Calculated properties

Calculations on Au in dilute solid solution in orthorhombic ZrGe$_{2}$ (Cmcm, orthorhombic) with DFT (r2SCAN) (remark: it replaces Ge; with a chemical potential of -0.13 eV for the replaced atom) yield an E$_{sol}$ relative to the pure solute element of -0.25 eV.

With DFT (r2SCAN), we obtain for In in dilute solid solution in tetragonal BaTiCuAs$_{2}$ (I-4m2, tetragonal) (remark: it replaces Ti; with a chemical potential of -1.73 eV for the replaced atom) an E$_{sol}$ relative to the pure solute element of -0.08 eV.

Calculations on Al in dilute solid solution in orthorhombic Y$_{5}$Pd$_{2}$In$_{4}$ (Pbam, orthorhombic) with DFT (r2SCAN) (remark: it replaces In; with a chemical potential of -1.03 eV for the replaced atom) yield an E$_{sol}$ relative to the pure solute element of -0.62 eV.

With DFT (r2SCAN), we obtain for Sn in dilute solid solution in tetragonal Ca$_{5}$Zn$_{3}$ (I4/mcm, tetragonal) (remark: it replaces Zn; with a chemical potential of -0.51 eV for the replaced atom) an E$_{sol}$ relative to the pure solute element of -2.25 eV.

Calculations on Sr in dilute solid solution in W with DFT (r2SCAN) (remark: it replaces W) yield an E$_{sol}$ relative to the pure solute element of 6.09 eV, a solution enthalpy at the solid solubility limit of 6.09 eV, a ΔV of 7.6 Å³ per solute atom and a binding energy E$_{b}$ of the most strongly bound adjacent solute–vacancy pair of 1.45 eV.

Calculations on a dilute Si solute in ScPtZn (Cmcm) with DFT (r2SCAN) (remark: it replaces Zn; with a chemical potential of -0.41 eV for the replaced atom) yield an E$_{sol}$ relative to the pure solute element of -0.49 eV.

Calculations on Mn in dilute solid solution in hexagonal EuCdPb (P6$_{3}$mc, hexagonal) with DFT (r2SCAN) (remark: it replaces Cd; with a chemical potential of -0.29 eV for the replaced atom) yield an E$_{sol}$ relative to the pure solute element of 0.27 eV.

Calculations on a dilute P solute in ScGe (Cmcm) with DFT (r2SCAN) (remark: it replaces Ge; with a chemical potential of -0.61 eV for the replaced atom) yield an E$_{sol}$ relative to the pure solute element of -1.33 eV.

Calculations on As in dilute solid solution in hexagonal Mn$_{3}$Al$_{10}$ (P6$_{3}$/mmc, hexagonal) with DFT (r2SCAN) (remark: it replaces Al; with a chemical potential of -0.1 eV for the replaced atom) yield an E$_{sol}$ relative to the pure solute element of 0.32 eV.

Calculations on As in dilute solid solution in tetragonal ordered Sn$_{0.25}$Ge$_{0.75}$ (P-4m2, tetragonal) with DFT (r2SCAN) (remark: it replaces Ge; with a chemical potential of 0.0 eV for the replaced atom) yield an E$_{sol}$ relative to the pure solute element of 0.28 eV.

Calculations on a dilute Pd solute in Mo3Al8 (C2/m) with DFT (r2SCAN) (remark: it replaces Mo; with a chemical potential of -0.94 eV for the replaced atom) yield an E$_{sol}$ relative to the pure solute element of -1.00 eV.

Calculations on W in dilute solid solution in pyrite-type PtBi$_{2}$ (Pa-3, cubic) with r2SCAN+rVV10 (remark: it replaces Bi; with a chemical potential of -0.26 eV for the replaced atom) yield an E$_{sol}$ relative to the pure solute element of 2.96 eV.

With DFT (r2SCAN), we obtain for a dilute Si solute in Sc8C4N (R-3m) (remark: it replaces N; with a chemical potential of -4.0 eV for the replaced atom) an E$_{sol}$ relative to the pure solute element of -0.27 eV.

Calculations on Ga in dilute solid solution in hexagonal Y$_{5}$Ge$_{3}$ (P6$_{3}$/mcm, hexagonal) with DFT (r2SCAN) (remark: it replaces Ge; with a chemical potential of -2.47 eV for the replaced atom) yield an E$_{sol}$ relative to the pure solute element of -1.67 eV.

Calculations on the dilute point defect Nb$_{\mathrm{Ta}}$ in α-Ta$_{2}$C with DFT (r2SCAN) (remark: with a chemical potential of -0.64 eV for the replaced atom) yield an E$_{sol}$ relative to the pure solute element of -0.47 eV.

Calculations on Sn in dilute solid solution in rhombohedral Pt$_{2}$Te$_{3}$ (R-3m, rhombohedral) with r2SCAN+rVV10 (remark: it replaces Te; with a chemical potential of -0.52 eV for the replaced atom) yield an E$_{sol}$ relative to the pure solute element of -0.43 eV.

With DFT (r2SCAN), we obtain for Rh in dilute solid solution in β-WB (remark: it replaces W; with a chemical potential of -0.35 eV for the replaced atom) an E$_{sol}$ relative to the pure solute element of 0.26 eV.

With DFT (r2SCAN), we obtain for a dilute Mn solute in SrMo6S8 (R-3) (remark: it replaces Sr; with a chemical potential of -4.06 eV for the replaced atom) an E$_{sol}$ relative to the pure solute element of -0.27 eV.

With DFT (r2SCAN), we obtain for Mn in dilute solid solution in ThCr2Si2-type BaRu$_{2}$As$_{2}$ (remark: it replaces Ru; with a chemical potential of -0.48 eV for the replaced atom) an E$_{sol}$ relative to the pure solute element of -0.08 eV.

With DFT (r2SCAN), we obtain for Si in dilute solid solution in hexagonal CoRu$_{3}$ (P-6m2, hexagonal) (remark: it replaces Co; with a chemical potential of 0.0 eV for the replaced atom) an E$_{sol}$ relative to the pure solute element of -1.12 eV.

Calculations on W in dilute solid solution in body-centered cubic Ta with DFT (r2SCAN) (remark: it replaces Ta) yield an E$_{sol}$ relative to the pure solute element of -0.23 eV, a solution enthalpy at the solid solubility limit of 0.02 eV, a ΔV of -2.5 Å³ per solute atom and a binding energy E$_{b}$ of the most strongly bound adjacent solute–vacancy pair of 0.04 eV.

Calculations on Sc in dilute solid solution in Ir with DFT (r2SCAN) (remark: it replaces Ir) yield an E$_{sol}$ relative to the pure solute element of -2.36 eV, a solution enthalpy at the solid solubility limit of 0.75 eV, a ΔV of 2.9 Å³ per solute atom and a binding energy E$_{b}$ of the most strongly bound adjacent solute–vacancy pair of -0.15 eV.

With DFT (r2SCAN), we obtain for Pd in dilute solid solution in antiperovskite Sc$_{3}$InN (Pm-3m, cubic) (remark: it replaces In; with a chemical potential of -1.95 eV for the replaced atom) an E$_{sol}$ relative to the pure solute element of -1.95 eV.

Calculations on S in dilute solid solution in cubic Nb$_{3}$Cr$_{3}$N (Fd-3m, cubic) with DFT (r2SCAN) (remark: it replaces Cr; with a chemical potential of 0.0 eV for the replaced atom) yield an E$_{sol}$ relative to the pure solute element of -1.25 eV.

Calculations on As in dilute solid solution in L12 ScAl$_{3}$ (Pm-3m, cubic) with DFT (r2SCAN) (remark: it replaces Al; with a chemical potential of -0.33 eV for the replaced atom) yield an E$_{sol}$ relative to the pure solute element of 0.04 eV.

Calculations on Ag in dilute solid solution in L10 NiPt with DFT (r2SCAN) (remark: it replaces Ni; with a chemical potential of -0.16 eV for the replaced atom) yield an E$_{sol}$ relative to the pure solute element of 0.60 eV.

With DFT (r2SCAN), we obtain for the dilute point defect Y$_{\mathrm{Mo}}$ in hexagonal Mo$_{15}$S$_{19}$ (P6$_{3}$/m, hexagonal) (remark: with a chemical potential of 0.0 eV for the replaced atom) an E$_{sol}$ relative to the pure solute element of -2.84 eV.

With DFT (r2SCAN), we obtain for Al in dilute solid solution in cubic MnCu$_{3}$ (Pm-3m, cubic) (remark: it replaces Mn; with a chemical potential of -0.18 eV for the replaced atom) an E$_{sol}$ relative to the pure solute element of -1.01 eV.

With DFT (r2SCAN), we obtain for Sr in dilute solid solution in orthorhombic Hf$_{3}$AlN (Cmcm, orthorhombic) (remark: it replaces Hf; with a chemical potential of -0.44 eV for the replaced atom) an E$_{sol}$ relative to the pure solute element of 2.87 eV.

Calculations on Si in dilute solid solution in hexagonal Y$_{5}$Sn$_{3}$ (P6$_{3}$/mcm, hexagonal) with DFT (r2SCAN) (remark: it replaces Sn; with a chemical potential of -2.31 eV for the replaced atom) yield an E$_{sol}$ relative to the pure solute element of -1.92 eV.

Calculations on Pd in dilute solid solution in tetragonal NbP (I4$_{1}$md, tetragonal) with DFT (r2SCAN) (remark: it replaces Nb; with a chemical potential of -2.11 eV for the replaced atom) yield an E$_{sol}$ relative to the pure solute element of 0.96 eV.

Calculations on a dilute In solute in ScZrMo4 (F-43m) with DFT (r2SCAN) (remark: it replaces Mo; with a chemical potential of 0.0 eV for the replaced atom) yield an E$_{sol}$ relative to the pure solute element of 0.37 eV.